- α-cristobalite SiO2(101) with a single-silanol density of 4.9 nm⁻², band of the bend of CH bonded to two C (the 5th highest in wavenumber of 7 such; one mode per cell) at the reacting site after the step O-H* + SiPh(OMe)3 → O-SiPh(OMe)2* + MeOH, A_cell = 1.6 nm²: DFT-PBEsol (remark: such values missed their lab check in r2SCAN+rVV10; the product may have lower forms) harmonic frequency ω 906 cm⁻¹
- diamond cubic Si (space group Fd-3m), In on Si's site next to interstitial O, charge +1, Cs symmetry, local vibrational mode: the 2nd highest of 2, mainly a stretch of Si-O: DFT (r2SCAN) (remark: the structure may be metastable in r2SCAN) harmonic frequency ω 607 cm⁻¹, ω_harm (64-site cell, 1 k-point) 618 cm⁻¹, ¹⁸O-labelled mode wavenumber in the harmonic approximation (label replacing the ¹⁶O of the defect) 601 cm⁻¹
- GaN, arsenic–hydrogen complex (As_N–H_i), charge +1, Cs symmetry, local vibrational mode: the 2nd highest of 4, a bend or wag of H across its bond to N: RPBE at r2SCAN's lattice ω_harm (72-site cell, 1 k-point) 1219 cm⁻¹
- hydroxylated α-Al2O3(0001) slab bearing 15.3 bridging OH per square nanometer of surface, band of the O-H stretch of hydrogen-bonded OH bonded to two Al (one mode per cell) at the reacting site after the step O-H* + O-HfCl3* → (O)2HfCl2* + HCl (earlier: HfCl4 binds at O-H and loses Cl as HCl), A_cell = 1.4 nm²: r2SCAN+rVV10 (remark: such values missed their lab check in r2SCAN+rVV10; the product may have lower forms) harmonic frequency ω 3657 cm⁻¹, harmonic frequency with H replaced by D 2663 cm⁻¹
- gaseous WH3⁻, quintet, anion of: tungsten trihydride: ωB97X-D3(BJ) ω_1 (harmonic, 6 modes in ascending order) 313 cm⁻¹, ω_2 (harmonic, 6 modes in ascending order) 349 cm⁻¹, ω_3 (harmonic, 6 modes in ascending order) 578 cm⁻¹, ω_4 (harmonic, 6 modes in ascending order) 1431 cm⁻¹, ω_5 (harmonic, 6 modes in ascending order) 1615 cm⁻¹, ω_6 (harmonic, 6 modes in ascending order) 1706 cm⁻¹
- zinc-blende AlAs (space group F-43m), O on As's site next to Si on Al's site, charge +1, C3v symmetry, local vibrational mode: the 4th highest of 5, in a phonon gap: DFT (r2SCAN) (remark: its lab check passed, but had no case like this) harmonic frequency ω 251 cm⁻¹, ω_harm (defect ²⁸Si → ³⁰Si) 246 cm⁻¹
- β-Si3N4 (space group P63/m), C on N's site next to interstitial O, charge +1, Cs symmetry, local vibrational mode: the highest of 2, mainly a stretch of O-C: PBEsol at r2SCAN's lattice harmonic frequency ω 1662 cm⁻¹
- otherwise H-covered 4H-SiC(000-1) with bilayer steps, band of the antisymmetric deformation of SiH3 bonded to Si (2 modes per cell) at the reacting site after the step SiH4(g) → SiH3* + H* (at an atom of a step's edge and the lower terrace's nearest (bare Si and bare C); with very narrow terraces), A_cell = 2.6 nm²: r2SCAN+rVV10 (remark: the product may have lower forms) harmonic vibrational frequency (intensity-weighted average) 946 cm⁻¹, harmonic frequency with H replaced by D 678 cm⁻¹
- (001) face of germanium (2×1 structure, rest of the surface covered with H), band of the symmetric Ge-H stretch of GeH3 bonded to Ge (one mode per cell) at the reacting site before the step GeH3* → GeH* + H2(g) (at the two atoms of one dimer (Ge-GeH3 and Ge-H)), A_cell = 2.6 nm²: r2SCAN+rVV10 harmonic frequency ω 2119 cm⁻¹, anharmonicity-corrected wavenumber (Morse model) 2041 cm⁻¹, harmonic frequency with H replaced by D 1502 cm⁻¹
- Si0.5Ge0.5(100)-(2×1):H (one H bonded to each dimer atom), band of the bend of GeH bonded to three Si (2 modes per cell) at the reacting site after the step Si-H* + MoO2Cl2 → Si-MoO2Cl* + HCl, A_cell = 1.2 nm²: r2SCAN+rVV10 (remark: one random arrangement of the alloy; the product may have lower forms) harmonic vibrational frequency (intensity-weighted average) 565 cm⁻¹, harmonic frequency with H replaced by D 403 cm⁻¹
- gaseous GeClBr2⁻, singlet, anion of: dibromochlorogermyl radical: ωB97X-D3(BJ) ω_1 (harmonic, 6 modes in ascending order) 82 cm⁻¹, ω_2 (harmonic, 6 modes in ascending order) 103 cm⁻¹, ω_3 (harmonic, 6 modes in ascending order) 129 cm⁻¹, ω_4 (harmonic, 6 modes in ascending order) 232 cm⁻¹, ω_5 (harmonic, 6 modes in ascending order) 247 cm⁻¹, ω_6 (harmonic, 6 modes in ascending order) 328 cm⁻¹
- hydroxylated monoclinic HfO2(-111), with 2.3 terminal OH and 2.3 bridging OH per nm², gain peak (mostly the O-H stretch of hydrogen-bonded OH bonded to two Hf; the higher in wavenumber of 2 such) in the infrared difference spectrum (after less before, reacting groups only, field normal to the surface, 20 cm-1 line width) of the step O-H* + Hf(OMe)4 → O-Hf(OMe)3* + MeOH, 1.3 nm² cell: r2SCAN+rVV10 (remark: such values missed their lab check in r2SCAN+rVV10; the product may have lower forms) harmonic frequency ω 3475 cm⁻¹
- gaseous InF2Cl⁻, doublet, anion of: chlorodifluoroindium: ωB97X-D3(BJ) ω_1 (harmonic, 6 modes in ascending order) 102 cm⁻¹, ω_2 (harmonic, 6 modes in ascending order) 124 cm⁻¹, ω_3 (harmonic, 6 modes in ascending order) 148 cm⁻¹, ω_4 (harmonic, 6 modes in ascending order) 288 cm⁻¹, ω_5 (harmonic, 6 modes in ascending order) 487 cm⁻¹, ω_6 (harmonic, 6 modes in ascending order) 493 cm⁻¹
- InGaZnO4 (space group P2/m), gallium–oxygen complex (Ga_Zn–O_i), Ga and Zn ordered in rows, charge -1, C1 symmetry, further mode above the host's phonon bands: the only one, largest on an O with 2 Ga and 1 Zn as neighbours: DFT (r2SCAN) (remark: further local modes may be missing) harmonic frequency ω 848 cm⁻¹
- β-Ga2O3 (space group C2/m), carbon–zirconium complex (CO–ZrGa), charge -1, at a 6-fold site of Ga and a 4-fold site of O, C1 symmetry, local vibrational mode: the only one, mainly a stretch of Ga-C: PBEsol at r2SCAN's lattice (remark: its lab check passed, but had no case like this) harmonic frequency ω 905 cm⁻¹
- gaseous CrF3, name: chromium trifluoride: ωB97X-D3(BJ) ω_1 (harmonic, 6 modes in ascending order) 84 cm⁻¹, ω_2 (harmonic, 6 modes in ascending order) 178 cm⁻¹, ω_3 (harmonic, 6 modes in ascending order) 182 cm⁻¹, ω_4 (harmonic, 6 modes in ascending order) 691 cm⁻¹, ω_5 (harmonic, 6 modes in ascending order) 766 cm⁻¹, ω_6 (harmonic, 6 modes in ascending order) 768 cm⁻¹
- clean Si0.25Ge0.75(001)-2×1, band of the bend of SiH bonded to two Ge and Si (2 modes per cell) at the reacting site after the step SiH2Cl2(g) → SiHCl2* + H* (at the two atoms of one dimer (bare Si and bare Si)), A_cell = 2.5 nm²: DFT-PBEsol (remark: the product may have lower forms) harmonic vibrational frequency (intensity-weighted average) 573 cm⁻¹
- gaseous SiOClBr, name: bromochlorooxosilicon: ωB97X-D3(BJ) ω_1 (harmonic, 6 modes in ascending order) 169 cm⁻¹, ω_2 (harmonic, 6 modes in ascending order) 252 cm⁻¹, ω_3 (harmonic, 6 modes in ascending order) 286 cm⁻¹, ω_4 (harmonic, 6 modes in ascending order) 434 cm⁻¹, ω_5 (harmonic, 6 modes in ascending order) 619 cm⁻¹, ω_6 (harmonic, 6 modes in ascending order) 1295 cm⁻¹
- ZnO, sulfur–tin complex (SO–SnZn), charge +2, C3v symmetry, local vibrational mode: the highest of 2 found about its light atoms, mainly a stretch of Sn-S, in a phonon gap: PBEsol at r2SCAN's lattice (remark: its lab check passed, but had no case like this; further local modes may be missing) harmonic frequency ω 331 cm⁻¹
- sinoite (Si2N2O), nitrogen–hydrogen complex (N_O–H_i), charge 0, Cs symmetry, local vibrational mode: the 2nd highest of 2, a bend or wag of H across its bond to N: RPBE at r2SCAN's lattice (remark: may lie within the host's longitudinal optical band) harmonic frequency ω 1205 cm⁻¹
- gaseous SiOF2⁺, doublet, cation of: difluorooxosilicon: ωB97X-D3(BJ) ω_1 (harmonic, 6 modes in ascending order) 256 cm⁻¹, ω_2 (harmonic, 6 modes in ascending order) 299 cm⁻¹, ω_3 (harmonic, 6 modes in ascending order) 332 cm⁻¹, ω_4 (harmonic, 6 modes in ascending order) 836 cm⁻¹, ω_5 (harmonic, 6 modes in ascending order) 1131 cm⁻¹, ω_6 (harmonic, 6 modes in ascending order) 1192 cm⁻¹
- AlN, aluminum interstitial (Al_i), charge +1, Cs symmetry, local vibrational mode: the only one, mostly of atoms other than the defect's Al: PBEsol at r2SCAN's lattice (remark: may lie within the host's longitudinal optical band) ω_harm (72-site cell) 871 cm⁻¹
- gaseous SFBr⁻, doublet, anion of: bromofluorosulfur: ωB97X-D3(BJ) ω_1 (harmonic, 3 modes in ascending order) 108 cm⁻¹, ω_2 (harmonic, 3 modes in ascending order) 174 cm⁻¹, ω_3 (harmonic, 3 modes in ascending order) 557 cm⁻¹
- CdTe, arsenic–hydrogen complex (As_Te–H_i), charge 0, C3v symmetry, local vibrational mode: the highest of 3, mainly a stretch of As-H: HSE06 at r2SCAN's lattice ω_harm (64-site cell, 1 k-point) 2098 cm⁻¹